Calculated properties

We ran PET-OMat-S (machine-learned potential) on a freestanding sheet of Al3BN4 (remark: doubtful: the cell and its end members may not have kept one structure) and found that its ΔE_mix vs. isostructural 2D BN and 2D AlN is 179.2 meV per atom.
When a freestanding sheet of Al2BN3 is calculated with PBE (remark: doubtful: the cell and its end members may not have kept one structure), the ΔE_mix vs. isostructural 2D BN and 2D AlN is 105.8 meV per atom.